| formula | symmetry | method | result |
|---|---|---|---|
| ZrMnNiSi2 | I-4m2 | r²SCAN | number of 3p electrons per silicon atom in filled states 3.1; occupied Si 3p band center relative to the Fermi level -4.06 eV |
| Sr4AuIn3 | P4/mmm | r²SCAN | interband contribution to ε2 at 3 eV 5.6; interband contribution to ε2 at 5 eV 4.3 |
| PrCrO3 | Pnma | r2SCAN+U shifted to the HSE06 gap | zero-frequency electronic refractive index 2.15; optical dielectric constant 4.63; refractive index at 589 nm 2.20; birefringence in the long-wavelength limit 0.026; double refraction for 589 nm light 0.027; Abbe's number 36 |
| Ba3NpTi2O9 | P-3m1 | r2SCAN shifted to the HSE06 gap | no(589 nm) 2.39; index of refraction for c-polarized light (589 nm) 2.44 |